Calculated properties

Li8TiGeO8 (space group Amm2)
functional: DFT-LDA
average electron effective mass: 0.92 m_0